First-principles data

La6As2P3Se [P-1], neutral As-on-P antisite (site 2 of 2), 36-atom cell / DFT (r2SCAN) / density of states within about 0.4 eV of the Fermi level: 0.223 states/eV per atom
Ba3Zr2PbO9 [P-3m1], scandium substituting for zirconium (Sc_Zr), substitution level 1/6 / DFT (r2SCAN) / lattice constant a: 5.978 Å / lattice constant c: 7.327 Å / mean distance from the doped site to its 6 nearest neighbours: 2.105 Å / change in volume per atom: -0.042 %
ZrIn2Al [I4/mmm] / hybrid DFT (HSE06) / density of states within about 0.4 eV of the Fermi level: 0.275 states/eV per atom
NbCuAl(100) slab [I4mm], 7.2-Å-thick slab / BEEF-vdW / work function: 4.2 eV
B-Ta2O5 [C2/c] / DFT (PBEsol) / formation energy: -2.9 eV per atom; vs lab value: Ta2O5 (phase not stated): formation enthalpy -489 kcal/mol (298 K)
Sr2CaAu [Cmcm], sodium substituting for calcium (Na_Ca), substitution level 1/6 / vdW-DF-cx / substitution energy: 0.3 eV
Ir4Rh(110) slab [I4/m], 4.3-Å-thick slab / DFT (r2SCAN) / mean distance to the nearest neighbour: 2.569 Å / distance between the film's outermost nuclei: 3.060 Å / shortest distance between two atoms: 2.563 Å
MgLaAg [P31m], Cd substituting for Ag (next to 3 La and 6 Mg), 1 in 9 / DFT (r2SCAN) / density of states within about 0.4 eV of the Fermi level: 0.873 states/eV per atom
Zr2PS2 [R-3m], nitrogen substituting for sulfur (N_S), substitution level 1/14 / rVV10 / substitution energy: 0.8 eV
HfRh3Ge2(10-10) slab [P63/mmc], 7.3-Å-thick slab / r2SCAN+SOC (remark: doubtful: it includes the strain energy of another functional's geometry) / surface energy: 1.9 J/m²
CaBiS2Br [C2/m], (010) surface, 6.0 Å film / DFT (PBEsol) / calculated band gap: 1.4 eV
PbMnBr4 [P2/m], sheet, 1 layer / r2SCAN+D3(BJ) / ionization energy: 6.8 eV
Ca4HfNb3N8 [R-3m], neutral interstitial hydrogen atom (H_i), simulation box of 32 atoms / DFT (PBEsol) / density of states within about 0.4 eV of the Fermi level: 0.261 states/eV per atom
CuGaAl [P4/nmm], neutral vacant gallium site (Va_Ga), 24-atom supercell, elemental reference states / r2SCAN+SOC / formation energy: 1.6 eV
Mn2FeCo5B4 [Cm], neutral manganese-on-cobalt antisite defect (Mn_Co) (site 4 of 5), simulation box of 36 atoms / DFT (PBEsol) / density of states within about 0.4 eV of the Fermi level: 0.938 states/eV per atom / spin polarisation near the Fermi level: -12.87 % / net spin moment of the cell: 27.01 μB / largest spin moment on one atom: 2.046 μB
Pd3Ni3Sn2 [Pmmm], neutral vacant palladium site (Va_Pd) (next to 6 Ni, 2 Pd and 4 Sn), simulation box of 32 atoms / r2SCAN+rVV10 / density of states within about 0.4 eV of the Fermi level: 0.665 states/eV per atom